Calculated properties

We ran DFT-r2SCAN on Lu2CuAl3 in Cm and found that its mean bond length between the Lu site and its 16 nearest neighbours is 3.238 Å.